Calculations on amorphous indium-gallium-oxygen (20 at.% In, 20 at.% Ga and 60 at.% O) with r²SCAN+rVV10 (remark: a learned potential made the glass; this method failed its lab check; its conductivities tend to be low) yield an Allen-Feldman thermal conductivity at 600 K of 0.876 W m⁻¹ K⁻¹.
Calculations on amorphous S₀.₃₆Sb₀.₃₃Ge₀.₃₁ with r²SCAN+rVV10 (remark: a learned potential made the glass; this method failed its lab check; its conductivities tend to be low) yield an Allen-Feldman thermal conductivity at 100 K of 0.164 W m⁻¹ K⁻¹, an Allen-Feldman thermal conductivity at 150 K of 0.176 W m⁻¹ K⁻¹, an Allen-Feldman thermal conductivity at 200 K of 0.181 W m⁻¹ K⁻¹, an Allen-Feldman thermal conductivity at 250 K of 0.184 W m⁻¹ K⁻¹, an Allen-Feldman thermal conductivity at 400 K of 0.188 W m⁻¹ K⁻¹ and an Allen-Feldman thermal conductivity at 500 K of 0.188 W m⁻¹ K⁻¹.
Calculations on amorphous Al₀.₆₁B₀.₃₉Ox with r²SCAN+rVV10 (remark: a learned potential made the glass; this method failed its lab check; its conductivities tend to be low) yield an Allen-Feldman thermal conductivity at 600 K of 1.27 W m⁻¹ K⁻¹.
Calculations on amorphous Si77Y23 oxynitride with 47% N with r²SCAN+rVV10 (remark: a learned potential made the glass; this method failed its lab check; its conductivities tend to be low) yield an Allen-Feldman thermal conductivity at 100 K of 0.395 W m⁻¹ K⁻¹, an Allen-Feldman thermal conductivity at 150 K of 0.582 W m⁻¹ K⁻¹, an Allen-Feldman thermal conductivity at 200 K of 0.721 W m⁻¹ K⁻¹, an Allen-Feldman thermal conductivity at 250 K of 0.824 W m⁻¹ K⁻¹, an Allen-Feldman thermal conductivity at 400 K of 1.01 W m⁻¹ K⁻¹ and an Allen-Feldman thermal conductivity at 500 K of 1.07 W m⁻¹ K⁻¹.